Formula & Space group & Case & Functional & Result \\
\hline
Ca3La2YTe6 & C2/m & - & r2SCAN+rVV10 & density of states at the Fermi energy 0.43 per eV per atom \\
ScIrGa & Pnma & 193Ir nuclear gamma resonance (NGR) spectrum & DFT-r2SCAN & isomer shift (IS) at the Ir site relative to Ir metal 1.36 mm/s \\
C$_{13}$H$_{13}$ClO$_{5}$ & C2 & - & r2SCAN + SOC & spin-splitting energy ΔE (VB) 0.00 meV; SOC-induced conduction-band spin splitting 0.00 meV \\
AgSiF5 & C2/c & - & DFT-r2SCAN & band gap pressure coefficient 11.2 meV/GPa; computed dE_g/d ln V -0.30 eV; computed slope of the minimum direct gap vs. ln(V/V$_{0}$) -0.53 eV; modulus of hydrostatic compression 27.1 GPa \\
RbCoBr$_{4}$ & I4$_{1}$/amd & - & r2SCAN+U+rVV10 & nearest-neighbour bond length d(Co–Br) 2.32 angstrom; nearest-neighbour bond length d(Rb–Br) 3.41 angstrom \\
HfVW & Imma & - & DFT-r2SCAN & magnetic moment per atom 0.0 μ_B/atom \\
HgPuH2Cl8 & P-1 & - & r2SCAN+rVV10 & computed band gap 1.2 eV \\
Rb3NbPo2Se2 & Fmm2 & - & r2SCAN+rVV10 & nearest-neighbour bond length d(Nb–Se) 2.38 angstrom; nearest-neighbour bond length d(Nb–Po) 2.74 angstrom; nearest-neighbour bond length d(Rb–Se) 3.39 angstrom \\
YNi$_{5}$Zn$_{7}$ & Imm2 & - & DFT-r2SCAN & Re ε$_{r}$ at 633 nm wavelength -7.3; imaginary part of the dielectric function at 633 nm 19 \\
Bi$_{4}$HgS$_{7}$ & Cm & - & r2SCAN+rVV10 & energy above the ground-state hull 24 meV atom⁻¹; crystal binding energy relative to isolated atoms 3.11 eV atom⁻¹; density ρ 6.89 g/cm^3; formation enthalpy with spin-orbit coupling -0.297 eV atom⁻¹ \\
BaIr$_{2}$F$_{12}$ & P$\bar{1}$ & - & r2SCAN+rVV10 & average Ba Bader charge 1.79 e; average Ir Bader charge 2.50 e; average F Bader charge -0.57 e \\
Fr$_{3}$Ni$_{2}$O$_{4}$ & P2$_{1}$/m & - & r2SCAN+U & average Fr Bader charge 0.83 e; average Ni Bader charge 1.07 e; average O Bader charge -1.15 e \\